When an ordered monolayer of the amine C18H39N (R-NH2 → RNH2*, R = octadecyl) on clean titanium (0001) surface (areal density 4.49 nm⁻², 1-molecule supercell) is calculated with rev-vdW-DF2 (remark: not checked against measurements; r2SCAN+rVV10's magnetism here may be an artefact; without spin, though the layer may be magnetic), the ΔE$_{rxn}$ per molecule (vs uncoated surface + gas, negative if favourable) is -2.54 eV and the reaction energy per unit area relative to the uncoated surface and gas-phase molecules (negative = favorable) is -11.4 eV/nm². When the third reaction intermediate for HF-induced rupture of the Si-O bond in a Si(OSiH$_3$)$_2$(OH)-OH cluster representing SiO$_2$, in aqueous solution (3 further explicit waters, etchant at 1 mol/L, associative path; at this point: adduct) is calculated with ωB97M-V/SMD//B3LYP-D4, the Si–O(leaving group) Wiberg bond index is 0.42, the central Si atomic charge (IAO) is 1.92 e, the IAO charge on the leaving O is -0.72 e and the WBI of the newly formed Si–F bond is 0.49. We ran r2SCAN meta-GGA on an O atom (bonded to 1 Ga and 2 Zn at 1.82 to 1.95 Å) in amorphous oxide of Ga and Zn in the atomic ratio 1:5 (undefected host, quenched structure no. 5) (remark: such values missed their lab check; a learned potential made the glass) and found that its oxygen-17 quadrupolar coupling C_Q is 4.24 MHz and its EFG tensor asymmetry is 0.71. We ran r2SCAN meta-GGA on a Zn atom (bonded to 4 O; 4.00 Å from the defect) at interstitial H (charge -1; as H on metal; nearest metals Ga at 1.6 Å, Ga at 2.3 Å, Ga at 2.5 Å, Ga at 2.7 Å and Ga at 3.0 Å) in amorphous multicomponent oxide with In, Ga and Zn cations in a mole ratio of 2:3:1 (remark: not checked against measurements; a learned potential made the glass; usually not the lowest form at this charge; without the cell's charged background, about 0.2 eV higher per unit of positive charge; with the core hole its sign may differ) and found that its Zn 1s binding energy shift in the initial-state approximation, relative to the Zn mean in the pristine film is 0.04 eV and its initial-state ΔBE(Zn 1s) vs. the same atom without the defect is -0.15 eV. When an O vacancy near the interface of amorphous ZrO2 on amorphous Al2O3 (4.1 Å into the amorphous Al2O3 from interface 1, at a site bonded to 3 Al) is calculated with HISS (remark: one site in one model; includes a wider rearrangement of the stack; not converged with the cell's size; the same calculation in HSE06 missed its lab check), the trap energy E$_T$ − E$_V$ for the +1/0 transition, with respect to the a-ZrO$_2$ valence band is 5.01 eV. When Sr-doped tetragonal (P42/nmc) HfO$_2$ with Sr on 6.25% of cation sites and compensating vacancies on 3.12% of O sites (+2% biaxial strain relative to the polar phase's (111) plane, lowest-energy orientation for this phase, one Hf$_{30}$Sr$_2$O$_{62}$ SQS cell) is calculated with DFT-LDA (remark: the same calculation in r2SCAN+rVV10 missed its lab check; the polar phase is strongly distorted; the tetragonal cell is distorted, and is tetragonal only on average), the energy difference from the polar Pca2_1 film, E − E$_{film}$(Pca2_1) is -18.7 meV per formula unit. We ran r²SCAN+rVV10 on rearranged OH-terminated amorphous Al$_2$O$_3$ after adsorption of 3.6 HF/nm² (cell area 1.11 nm²) (remark: a rebuilt layer, which a real surface needn't reach; one patch of a glass that a learned potential made) and found that its modification-induced vacuum level shift, measured against the potential deep inside the slab is 0.85 eV. When a BaTiO$_3$(001) thin-film capacitor (polar tetragonal P4mm phase) with O-terminated RuO$_2$(110) electrodes at zero bias (short circuit) (11 cation planes thick, ending in TiO2, rutile RuO2 strained to fit the film, abrupt single-domain model, polarity named as it started, at the interface that the polarization points toward) is calculated with r²SCAN+rVV10 (remark: not checked against measurements; the film didn't stay uniform, so its phase and any polarization are only the starting ones), the areal density of contacts between titanium in the film and ruthenium in the electrode is 15.3 per nm², the closest Ti(film)···Ru(electrode) contact is 2.99 Å and the mean contact distance d(Ti_film–Ru_electrode) is 3.31 Å. When a Ga atom (bonded to 5 O; to 4 O without the defect; 3.79 Å from the defect) at an O vacancy (charge +2; the missing O was bonded to 3 Ga; nearest metals Ga at 1.9 Å, Ga at 1.9 Å, Ga at 2.0 Å, Ga at 3.5 Å and Ga at 3.6 Å) in amorphous oxide of In and Ga in the atomic ratio 1:5 is calculated with r2SCAN meta-GGA (remark: not checked against measurements; a learned potential made the glass; without the cell's charged background, about 0.2 eV higher per unit of positive charge; with the core hole its sign may differ), the Ga 1s binding energy shift in the initial-state approximation, relative to the Ga mean in the pristine film is 0.06 eV and the initial-state ΔBE(Ga 1s) vs. the same atom without the defect is -0.14 eV. We ran BEEF-vdW on rescaled rev-vdW-DF2 geometries on Zr in place of one Mo atom 2.5 Å below the Mo(111) surface (remark: the same calculation in rev-vdW-DF2 missed its lab check on pure metals) and found that its Zr-for-Mo substitution energy vs. solid zirconium and molybdenum is 0.19 eV and its segregation energy E$_{seg}$ with respect to the same type of site at a depth of 5.2 Å (negative if this site is favoured) is 0.12 eV. When an O atom (neighbours Ga at 1.84 Å (which has 4 O), Ga at 1.89 Å (5 O), Ga at 2.22 Å (5 O); 3.43 Å from the defect) at an O vacancy (charge 0; the missing O was bonded to 3 Ga; nearest metals Ga at 1.5 Å, Ga at 1.6 Å, Ga at 2.6 Å, Ga at 3.5 Å and Zn at 3.5 Å) in amorphous multicomponent oxide with In, Ga and Zn cations in a mole ratio of 1:4:1 is calculated with LAK ΔSCF on r²SCAN geometries (remark: not checked against measurements; a learned potential made the glass), the ΔBE(O 1s) relative to the O mean in the defect-free film is -0.50 eV. We ran rev-vdW-DF2 on Sc(MeCp)3 adsorbed on Al/Sc-terminated Al3Sc(111) precovered with 3.4 C2H5 per nm² (A = 2.03 nm²) (remark: this method missed its lab check on clean surfaces; the surface itself rearranges; the layer rearranges into a higher form than its reference, and a lower one may exist) and found that its chemisorption or physisorption energy (negative if bound) is -0.76 eV and its change in adsorption energy relative to the clean surface (positive = weaker binding) is 0.88 eV. When the band of the Rh-O stretch of O bonded to Mo and Rh (2 modes per cell) at the reacting site after the step MoO2Cl2 → MoO2Cl* + Cl* on pristine Rh(111) (simulation cell of 1.0 nm²) is calculated with r²SCAN+rVV10 (remark: not checked against measurements; the product may have lower forms), the IR band intensity per simulation cell (electric field along the surface normal) is 2.3 km/mol. When the transfer of SiI$_2$ from adsorbed cyclo[CH(SiI$_2$)CHCHCHCH] to the Si-terminated HfSi(210) surface (axes b < c < a) to leave adsorbed cyclopentadienyl is calculated with RPBE//rev-vdW-DF2 (remark: not checked against measurements), the energy change of the surface reaction, each species adsorbed on its own is -0.52 eV. We ran r2SCAN meta-GGA on low-density amorphous InGaZnO$_4$ (mass density 5.24 g/cm³) containing an O_i defect (at a site where it rests at charge 0 as a peroxide ion, with O bonded to Ga at 1.93 Å, Zn at 2.25 Å, In at 2.48 Å, and O bonded to Zn at 2.11 Å, In at 2.15 Å, Zn at 2.38 Å) (remark: a learned potential made the glass; not checked against measurements, and a related check on crystals missed; the RPA puts such levels lower in energy; one site in one model; includes a lasting rearrangement of the glass) and found that its (0/−2) CTL below the CBM is 1.07 eV. We ran r²SCAN+rVV10 on an Al atom (in C2H6Al; bonded to 2 C, and to 3 Ag of the surface) of the adsorbed product of the step AlMe3 → AlMe2* + Me* on bare Ag(111) surface (at a coverage of 0.87/nm²) (remark: the product may have lower forms) and found that its Al–C bond length is 1.97 Å, its distance from adsorbate Al to the bonded surface Ag atom is 2.75 Å and its vertical position with respect to the top non-H surface atom prior to adsorption is 2.2 Å. When H_i in a-In-Al-Zn-O (In:Al:Zn = 3:1:2) (structure 2, 154 atoms per cell, E$_F$ = E$_C$, μ = ½E(H$_2$)) is calculated with HSE06 hybrid DFT (remark: a learned potential made the glass; not checked against measurements; includes a lasting rearrangement of the glass), the formation energy of a hydroxyl with two nearby trapped electrons at the most stable site in charge state -1 is -0.21 eV. When BaTiO$_3$ (perovskite) with vacancy concentrations of 1/8 V_Ba and 1/8 V_O per formula unit (lowest-energy configuration found, zero stress, space group Cm, pseudocubic axes with a ≤ b ≤ c) is calculated with DFT-LDA (remark: the same calculation in r2SCAN+rVV10 missed its lab check; the cell is polar, so this may be a frozen ferroelectric's response), the relative weight of the soft mode in the phonon part of the permittivity (E ∥ c) is 0.22. When Cr on Sn's site in rutile SnO2 [P42/mnm] (charge -1, spin 3/2, about D2h symmetry, nucleus: Sn with 6 O at 2.04 to 2.09 Å, 3.15 Å from the atom with the most spin, mean of 2 alike) is calculated with DD-PBE0 on HSE06 geometries, the integrated spin magnetization in the atom's Voronoi volume is 0.005 electrons. We ran r²SCAN ΔSCF on r²SCAN+rVV10 geometries on a surface O atom (bonded to Si, and to Fe of the adsorbate; 0.3 Å below the adsorbate-free surface's top heavy atom) beside the adsorbed product of the step O-H* + Fe(iPr-amd)2 → O-Fe(iPr-amd)* + HiPr-amd (iPr-amd = N,N'-diisopropylacetamidinato) on α-cristobalite SiO$_2$(101) with 4.9 Q³ silanols/nm² (at a coverage of 0.61/nm²) (remark: its lab check passed, but had no case like this; the product may have lower forms) and found that its binding energy E$_b$ of the oxygen 1s level with respect to the vacuum level of the surface without adsorbates (calibrated to one measured line) is 535.91 eV, its ΔBE(O 1s) vs. the substrate peak is -2.06 eV, its initial-state O 1s chemical shift referenced to the substrate signal is -1.42 eV and its relaxation contribution to the O 1s chemical shift with respect to the substrate peak is -0.64 eV. When polar Pca2₁ Hf$_{0.75}$Zr$_{0.25}$O$_2$ containing Mg on 3.12% of cation sites together with compensating O-site vacancies on 1.56% of O sites (fully relaxed (zero stress), one Hf$_{23}$Zr$_8$MgO$_{63}$ SQS realization, single ferroelectric domain, Voigt axes 1 ∥ long lattice vector and 3 ∥ P counted from fluorite) is calculated with r²SCAN+rVV10, the e33^clamped-ion is 0.59 C/m², the internal-strain part of the piezoelectric stress constant e33 is -1.89 C/m² and the clamped-ion elastic modulus C33 is 440 GPa. When the band of the antisymmetric C-H stretch of CH3 bonded to N (4 modes per cell) at the reacting site after the step SiMe3(NMe2) → SiMe3* + NMe2* on bare GaN(10-10) surface (simulation cell of 1.0 nm²) is calculated with DFT (PBEsol) (remark: the product may have lower forms), the intensity-weighted band centre (harmonic) is 2909 cm⁻¹. When an O atom (bonded to 3 In; 3.27 Å from the defect) at interstitial H (charge +1; as a hydroxyl; nearest metals Zn at 2.4 Å, Zn at 2.4 Å, In at 2.6 Å, Ga at 2.7 Å and In at 2.9 Å) in amorphous multicomponent oxide with In, Ga and Zn cations in a mole ratio of 5:1:6 is calculated with HSE06 on r²SCAN geometries (remark: such values missed their lab check; a learned potential made the glass), the oxygen-17 quadrupolar coupling C_Q is 5.03 MHz. When an O atom (bonded to 1 Si at 1.60 Å and 1 Ga at 1.84 Å with an angle of 130°; 5.0 Å from the defect's centre; 0.9 Å into the amorphous SiO2 from the interface) at an N vacancy (charge +1; 3.4 Å into the GaN from the interface) in a stack of SiO$_2$ on (1-100)-oriented GaN is calculated with r²SCAN ΔSCF on HSE06 geometries (remark: atoms' shifts narrowly missed their lab check; one small model of the interface), the change in the same atom's O 1s binding energy on introducing the defect is 0.56 eV. When Co(C$_2$H$_2$N$_3$)(C$_2$H$_3$N$_3$)(H$_2$O)$_4$⁺ (aq) (octahedral, quartet, ligand bound by 2 ring N, protonated at ring N; ligand, in any protonation state: 1,2,4-triazole) is calculated with B3LYP-D4/C-PCM with no outer waters, the O–H bond length of the H with the most positive partial charge is 0.971 Å, the zero-point energy correction is 548.7 kJ mol⁻¹ and the CN of Co is 6. When the aqueous SiF$_3$-OSiH$_3$ + H$_3$PO$_4$ reaction (Si–O cleavage, SiO$_2$ cluster model) (extra explicit waters: 6, etchant: 1 M, mechanism: associative) is calculated with ωB97M-V/C-PCM//B3LYP-D4 (remark: this method missed its lab check), the G(INT3, adduct) − G(separated reactants) at 25 °C is 36.3 kJ mol⁻¹, the ΔG(isolated reactants → Si–O cleavage TS4) at 25 °C is 58.3 kJ mol⁻¹ and the relative free energy of the product complex (PC) at 25 °C, with the sum of the isolated reactants set to zero is 53.5 kJ mol⁻¹. We ran r2SCAN meta-GGA on the substitutional-interstitial Ru-O pair (Ru on the Co site) in Co [No. 225] (supercell of 108 sites, pair distance 2.03 Å, 4 shared host neighbours, O with 5 neighbouring Co) and found that its minimum O-Co distance is 1.88 Å. We ran HSE06+D3(BJ) on an O dangling bond (backed by three Hf) with F in place of the O near the interface of amorphous HfO2 on monolayer MoS2 (in the amorphous HfO$_2$, 1.5 Å away from interface 2) (remark: one site in one model; not checked against measurements) and found that its passivation reaction energy (negative if exothermic) exchanging atoms with F2 molecules and O2 molecules (Fermi level at mid-gap of monolayer MoS2) is -2.90 eV. When the protolysis reaction HfCl4(g) + (CH3)2NNH2(g) → Hf(CH3N(CH3)NH)Cl3(g) + HCl(g) is calculated with transition-state theory with Eckart tunneling on ωB97M-V//ωB97X-D3(BJ) (remark: this method missed its lab check on rates), the log10 of the high-pressure-limit rate constant (cm³ molecule⁻¹ s⁻¹) at 100 °C is -16.5, the log10 of the high-pressure-limit rate constant (cm³ molecule⁻¹ s⁻¹) at 200 °C is -16.1, the log10 of the high-pressure-limit rate constant (cm³ molecule⁻¹ s⁻¹) at 300 °C is -15.9 and the log10 of the high-pressure-limit rate constant (cm³ molecule⁻¹ s⁻¹) at 400 °C is -15.6. When a bilayer of SnSSe (S-Sn-Se from the bottom) on SnS$_2$ in AbC AcB stacking (registry given bottom first, anions in caps, strained to a shared lattice constant a) is calculated with rev-vdW-DF2 (remark: not checked against measurements), the theoretical E$_{gap}$ is 0.70 eV. We ran ωB97M-V/SMD//B3LYP-D4 on the aqueous cleavage of the Si-C bond of SiF3-CH=CH2 (a cluster model of a low-k film, as made or after a plasma) by acid hydrolysis with H3O⁺ (with 3 extra explicit water molecules and 1 M etchant, via an associative route other than the lowest route identified) (remark: this method missed its lab check; probably too high, as the hydronium must stay beside the bond) and found that its free energy of activation ΔG$_{act}$ (25 °C, max. rise from reactants or any prior minimum) is 150.5 kJ mol⁻¹. When ZnO with 8.33% cation-site In doping compensated by 4.17% cation-site vacancies in the layered-hexagonal (h-BN-type) phase, layers held planar (cell and ions relaxed to zero stress, single Zn$_{42}$In$_4$O$_{48}$ SQS cell) is calculated with DFT-LDA (remark: not checked against measurements), the a is 3.398 Å and the c-axis length is 4.449 Å.